Simulation summary

At the PBEsol level, Si: silicon with 3 N added, in charge state +1, structure 04274c shows an energy referenced to the starting point of -0.28 eV.